First-principles data

According to HSE, ordered Zr0.5Ti0.5Se2 (C2/m, #12) (remark: doubtful: it includes the strain energy of another functional's geometry) has a formation energy of -1.40 eV per atom.